ordered Ta0.5Nb0.5Sb [C2/m] was studied in r2SCAN+rVV10, where its atomic volume equals 21 Å³/atom.
A (001) slab of Mg2Pd2H [Cmce] was studied in PBEsol, where its vacuum work function equals 4.2 eV.
Within r2SCAN+rVV10, AgNiPS4 [Pnma] is found to have a density ρ of 4.18 g/cm3, a signed distance to the hull of all other phases (positive above) of 99 meV per atom and a cohesive energy of 3.68 eV/atom.
Within r2SCAN, ordered Sc0.75In0.25N [P4/nmm] is found to have an atomic volume of 12 Å³/atom.
Within r2SCAN, Mn4CoSiB2 [Amm2] is found to have an E_f of -0.3 eV/atom.
ZnFe2Mo2O10 [P3m1] was studied in r2SCAN+U, where its magnetic moment per atom equals 0.0 μB per atom.
Within diffusion Monte Carlo on cohesion (with LDA's fixed nodes, against r2SCAN), rock-salt magnesium selenide [Fm-3m] is found to have a diffusion Monte Carlo correction to the cohesive energy of -0.04 eV/atom.
Co2Zn3 [I4/mmm] was studied in optB86b-vdW (remark: the magnetic order is undecided), where its maximum on-site magnetic moment equals 0.07 Bohr magnetons, its magnetization equals 0.00 T, its magnitude of the spin polarisation of the Fermi-level density of states equals 0.00 % and its magnetic energy difference ΔE = E_other − E_FM (lowest-energy other order) equals 0.0 meV per magnetic atom.